DFT results

crystal & case & theory & number of unpaired electrons outside 4f shells in charge state +4 & number of unpaired electrons outside 4f shells in charge state +3 & number of unpaired electrons outside 4f shells in charge state +2 & number of unpaired electrons outside 4f shells in charge state +1 & number of unpaired electrons outside 4f shells in charge state 0 & number of unpaired electrons outside 4f shells in charge state -1 \\
\hline
cubic Dy2O3 & B on Dy's site, on the 8a site with 6 O neighbours at a mean 2.28 Å & r²SCAN & 0.0 & 1 & 0.0 & 1 & 0.0 & 1 \\